{"formula": "cubic rocksalt (B1) AlN with 8.33% boron substitution on the cation sublattice", "case": "stress-free, Al₄₄B₄N₄₈ SQS supercell, one configuration", "xc": "r2SCAN+rVV10", "remark": "this method missed its lab check", "total energy difference with respect to the wurtzite phase [meV per formula unit]": 378.7}
{"formula": "zinc blende GaN with In on 4.17% of the cation sites", "case": "stress-free, one quasi-random Ga46In2N48 cell", "xc": "HSE06 on r2SCAN+rVV10 geometries", "remark": "not checked against measurements", "total energy difference with respect to the wurtzite phase [meV per formula unit]": 19.1}
{"formula": "rock-salt Al₀.₆₇Sc₀.₃₃N with 12.5% Si substitution and 4.17% compensating cation vacancies (both per cation site)", "case": "stress-free, Al₂₄Sc₁₆Si₆N₄₈ SQS supercell, one configuration", "xc": "HSE06 on r2SCAN+rVV10 geometries", "remark": "the same calculation in r2SCAN+rVV10 missed its lab check", "total energy difference with respect to the wurtzite phase [meV per formula unit]": 170.1}
{"formula": "Sc-doped zinc-blende GaN (25% of cations replaced)", "case": "stress-free, Ga₃₆Sc₁₂N₄₈ SQS supercell, one configuration", "xc": "DFT-PBEsol", "remark": "not checked against measurements", "total energy difference with respect to the wurtzite phase [meV per formula unit]": 33.2}
{"formula": "(Ca, Zr) co-doped layered hexagonal AlN with 25% Ca and 25% Zr on the cation sites, layers held flat", "case": "stress-free, Al₂₄Ca₁₂Zr₁₂N₄₈ SQS supercell, one configuration", "xc": "DFT-PBEsol", "remark": "not checked against measurements", "total energy difference with respect to the wurtzite phase [meV per formula unit]": 72.2}
{"formula": "cubic NaCl-structured Ga₀.₇₅Sc₀.₂₅N with anion-site O (6.25% of anion sites) compensated by cation-site vacancies (2.08% of cation sites)", "case": "stress-free, Ga₃₅Sc₁₂N₄₅O₃ SQS supercell, one configuration", "xc": "r2SCAN+rVV10", "remark": "this method missed its lab check", "total energy difference with respect to the wurtzite phase [meV per formula unit]": 423.4}
{"formula": "zb-GaN:Ca,Zr with Ca on 12.5% and Zr on 12.5% of cation sites", "case": "stress-free, Ga₃₆Ca₆Zr₆N₄₈ SQS supercell, one configuration", "xc": "DFT (LDA)", "remark": "not checked against measurements; sensitive to the k-mesh or electronic state", "total energy difference with respect to the wurtzite phase [meV per formula unit]": 35.8}
{"formula": "cubic rocksalt (B1) Ga₀.₇₅Sc₀.₂₅N with 8.33% gadolinium substitution on the cation sublattice", "case": "stress-free, Ga₃₂Sc₁₂Gd₄N₄₈ SQS supercell, one configuration", "xc": "DFT-r2SCAN", "remark": "the same calculation in r2SCAN+rVV10 missed its lab check", "total energy difference with respect to the wurtzite phase [meV per formula unit]": 462.4}
{"formula": "rock salt AlN with Ge on 6.25% of the cation sites and compensating vacancies on 2.08% of the cation sites", "case": "stress-free, one quasi-random Al44Ge3N48 cell", "xc": "DFT (LDA)", "remark": "the same calculation in r2SCAN+rVV10 missed its lab check", "total energy difference with respect to the wurtzite phase [meV per formula unit]": 208.0}
{"formula": "zb-Al₀.₆₇Sc₀.₃₃N:Zn,Ti with Zn on 4.17% and Ti on 4.17% of cation sites", "case": "stress-free, Al₂₈Sc₁₆Ti₂Zn₂N₄₈ SQS supercell, one configuration", "xc": "r2SCAN+rVV10", "remark": "not checked against measurements", "total energy difference with respect to the wurtzite phase [meV per formula unit]": 108.8}
{"formula": "layered hexagonal AlN doped with 16.7 cat% La, held flat", "case": "stress-free, Al₄₀La₈N₄₈ SQS supercell, one configuration", "xc": "r2SCAN+rVV10", "remark": "not checked against measurements", "total energy difference with respect to the wurtzite phase [meV per formula unit]": 331.6}
{"formula": "zinc blende AlN with Be on 8.33% of the cation sites and O on 8.33% of the anion sites", "case": "stress-free, one quasi-random Al44Be4N44O4 cell", "xc": "DFT (LDA)", "remark": "not checked against measurements", "total energy difference with respect to the wurtzite phase [meV per formula unit]": 40.2}
{"formula": "Gd-doped zinc-blende Ga₀.₇₅Sc₀.₂₅N (4.17% of cations replaced)", "case": "stress-free, Ga₃₄Sc₁₂Gd₂N₄₈ SQS supercell, one configuration", "xc": "DFT (LDA)", "remark": "not checked against measurements", "total energy difference with respect to the wurtzite phase [meV per formula unit]": 58.9}
{"formula": "zb-AlN:Mg,Zr with Mg on 16.7% and Zr on 16.7% of cation sites", "case": "stress-free, Al₃₂Mg₈Zr₈N₄₈ SQS supercell, one configuration", "xc": "HSE06 on r2SCAN+rVV10 geometries", "remark": "not checked against measurements", "total energy difference with respect to the wurtzite phase [meV per formula unit]": 67.8}
{"formula": "cubic rocksalt (B1) AlN with 8.33% scandium substitution on the cation sublattice", "case": "stress-free, Al₄₄Sc₄N₄₈ SQS supercell, one configuration", "xc": "HSE06 on r2SCAN+rVV10 geometries", "remark": "the same calculation in r2SCAN+rVV10 missed its lab check", "total energy difference with respect to the wurtzite phase [meV per formula unit]": 244.3}
{"formula": "rocksalt-structured GaN with 12.5% of its cation sites taken by Ca and 12.5% by Ti", "case": "stress-free, Ga₃₆Ca₆Ti₆N₄₈ SQS supercell, one configuration", "xc": "HSE06 on r2SCAN+rVV10 geometries", "remark": "the same calculation in r2SCAN+rVV10 missed its lab check", "total energy difference with respect to the wurtzite phase [meV per formula unit]": 562.0}